SnHgNa2SSe3 [Cm]; rev-vdW-DF2 (remark: doubtful: it includes the strain energy of another functional's geometry); E_f -0.6 eV atom⁻¹
FeIrYB2 [I-4m2]; DFT-HSE06; E_f -0.4 eV atom⁻¹
TcTlCsFCl5 [P42mc]; DFT (LDA) (remark: doubtful: it includes the strain energy of another functional's geometry); E_f -1.5 eV atom⁻¹
CuKC2N2 [R-3m]; DFT-PBEsol; E_f 0.0 eV atom⁻¹
TlLi2ICl2 [I-42m]; MS2 (remark: doubtful: it includes the strain energy of another functional's geometry); E_f -1.4 eV atom⁻¹
GeSi3 [P-4m2]; DFT-PBEsol; E_f 0.0 eV atom⁻¹
SbGaO2S [P4mm]; MACE-MPA-0 (machine-learned potential); E_f -1.3 eV atom⁻¹
VMgF5 [C2/c]; DFT-HSE06; E_f -3.4 eV atom⁻¹
MoNbTe4 [P-3m1]; DFT (LDA); E_f -0.4 eV atom⁻¹
Zn2SnMgO4 [P2/m]; MACE-MPA-0 (machine-learned potential); E_f -1.5 eV atom⁻¹
Al8Ru2Ni3Rh3 [P4/mmm], P4/mmm order with 67% unlike pairs; DFT-HSE06 (remark: doubtful: it includes the strain energy of another functional's geometry); E_f -1.0 eV atom⁻¹
Bi4SiS4 [Cc]; PET-OMat-S (machine-learned potential); E_f -0.2 eV atom⁻¹
PbBiSbB2O7 [R3]; DFT-PBEsol; E_f -1.8 eV atom⁻¹
Ga4InNAs4 [R3m]; DFT-HSE06; E_f -0.3 eV atom⁻¹
PbTaCa2O6 [R3]; DFT-r2SCAN; E_f -2.7 eV atom⁻¹
Cs2SrF4 [I4/mmm]; vdW-DF; E_f -3.6 eV atom⁻¹
SrBaF2 [R-3m]; DFT-r2SCAN; E_f -3.1 eV atom⁻¹
Pb2Ge3C [P3m1]; mBEEF (remark: doubtful: it includes the strain energy of another functional's geometry); E_f 0.6 eV atom⁻¹
CsClF [I4/mmm]; BEEF-vdW; E_f -2.0 eV atom⁻¹
Co3BaO4 [Cmmm]; DFT-r2SCAN (remark: doubtful: it includes the strain energy of another functional's geometry); E_f -1.4 eV atom⁻¹
Cu2Pd6B [Fm-3m]; WC; E_f -0.1 eV atom⁻¹
TiHfSi2O8 [P3]; DFT-r2SCAN; E_f -3.2 eV atom⁻¹
Sn2PtLa [P21/m]; DFT-r2SCAN (remark: doubtful: it includes the strain energy of another functional's geometry); E_f -0.9 eV atom⁻¹
AlPt8 [I4/mmm]; DFT-r2SCAN; E_f -0.3 eV atom⁻¹
Ni8RhTa2 [C2/m]; MACE-MPA-0 (machine-learned potential); E_f -0.3 eV atom⁻¹
Hg2Mg2Se3Te [R3m]; DFT-PBEsol; E_f -0.7 eV atom⁻¹
C20H12Cl2N4O4 [Cc]; HSE06+D3(BJ) (remark: doubtful: the cell isn't fully relaxed); E_f -0.1 eV atom⁻¹
V3Rh2Pt [P4/mmm]; AM05; E_f -0.4 eV atom⁻¹
BiNi2F9 [P321]; DFT-PBEsol; E_f -1.8 eV atom⁻¹
TaLaO4 [Pbca]; WC (remark: doubtful: it includes the strain energy of another functional's geometry); E_f -3.4 eV atom⁻¹
CoIrNi6 [P4/mmm]; RPA@PBEsol (remark: doubtful: it includes the strain energy of another functional's geometry); E_f 0.0 eV atom⁻¹
ZnPd2Ni4Mo [P-4m2]; MACE-MPA-0 (machine-learned potential); E_f -0.1 eV atom⁻¹